First-principles data

With r2SCAN+rVV10, we obtain for SiMe3Cl adsorbed on bare Ni(111) (coverage 1.20 per nm², intact) a shortest bond from adsorbate Cl to surface Ni of 2.46 Å and a largest change in Si-Cl bond length on adsorption of 0.051 Å.

With rev-vdW-DF2, we obtain for SiCl2F2 adsorbed on Ni-terminated δ-Ni2Si(100) (axes b < a < c) a shortest bond from adsorbate Cl to surface Ni of 2.37 Å, a longest F-Si bond length within the adsorbate of 1.58 Å and a Si-Cl bond length within the adsorbate of 2.05 Å.